DFT results

| Crystal | Symmetry | System | Functional | Mean lattice thermal conductivity at 300 K by the Boltzmann equation in r2SCAN, with one element's mass changed [W/(m K)] | Lattice thermal conductivity in its best direction at 300 K by the Boltzmann equation in r2SCAN, with one element's mass changed [W/(m K)] | Lattice thermal conductivity in its worst direction at 300 K by the Boltzmann equation in r2SCAN, with one element's mass changed [W/(m K)] | Ratio of the best direction's lattice thermal conductivity to the worst's at 300 K by the Boltzmann equation in r2SCAN, with one element's mass changed | Mean lattice thermal conductivity with one isotope of each element at 300 K by the Boltzmann equation in r2SCAN, with one element's mass changed [W/(m K)] | Mean width of the phonons, as a share of their frequency, at 300 K by the Boltzmann equation in r2SCAN, with one element's mass changed [%] |
|---|---|---|---|---|---|---|---|---|---|
| ZnGaAsS | R3m, no. 160 | temperature: 300, mass of: S, mass: 75.0 | Boltzmann equation in r2SCAN+rVV10, with S's mass set to 75 | 18.36 | 18.54 | 18.02 | 1.03 | 18.90 | 0.80 |
| Mg2GeO4 | Imma, no. 74 | temperature: 300, mass of: Ge, mass: 28.1 | Boltzmann equation in r2SCAN, with Ge's mass set to 28.1 | 24.50 | 27.75 | 22.81 | 1.22 | 25.11 | 0.78 |